Calculated properties

Calculations on H2 adsorbed on a full inhibitor layer of methanethiol (bound by MeSH → CH3S* + ½ H2; 6.2 per nm²) on bare TiN(100) (1.78 nm² cell, gas at 10 Pa) with transition-state theory on rev-vdW-DF2//r2SCAN+rVV10 (remark: r2SCAN+rVV10 missed its lab check on layers' densities and losses) yield a log10 of the equilibrium fractional coverage by the intact molecule, ignoring reactions (250 °C) of -10.3.
Calculations on HfCl4 adsorbed on a full inhibitor layer of phenylphosphonic acid (bound by PhPO3H2 → PC6H6O3* + ½ H2; 2.0 per nm²) on clean tungsten (110) surface (1.48 nm² surface unit cell) with transition-state theory on optB88-vdW//r2SCAN+rVV10 (remark: not checked against measurements; with estimated vibrations) yield a Arrhenius activation energy of molecular desorption (250 °C) of 1.27 eV, a log10 of the rate constant of molecular desorption in s⁻¹ (150 °C) of 3.2, a log10 of the rate constant of molecular desorption in s⁻¹ (250 °C) of 6.1 and a log10 of the rate constant of molecular desorption in s⁻¹ (350 °C) of 8.0.
Calculations on the reaction [C4H9S]* + MoO2Cl2 → Cl* + [C4H9S]MoO2Cl* at a full inhibitor layer of butanethiol (bound by BuSH + OH* → C4H9S* + H2O; 3.8 per nm²), less one molecule per cell, on hydroxylated monoclinic HfO2(-111), with 2.3 terminal OH and 2.3 bridging OH per nm² (1.31 nm² cell) with rev-vdW-DF2//r2SCAN+rVV10 (remark: not checked against measurements; from a constrained structure, not a true saddle) yield a transition-state energy (relative to the separated reactants) of -0.82 eV and an activation barrier (from the adsorbed state) of 0.85 eV.
With transition-state theory on r2SCAN+rVV10, we obtain for the reaction Hf(NMe2)4 → C8H23HfN4* + H* (by C-H scission; Hf(NMe2)4 = tetrakis(dimethylamido)hafnium) at a full inhibitor layer of butanethiol (bound by BuSH → C4H9S* + ½ H2; 5.9 per nm²), less one molecule per cell, on bare Cu(100) (1.01 nm² cell, gas at 10 Pa) (remark: not checked against measurements; a higher saddle may lie on the way; a product has no bond to the surface, and might desorb; the reference layer relaxed to a lower form; with estimated vibrations) a log10 of the reverse rate constant in s⁻¹ (250 °C) of -8.0.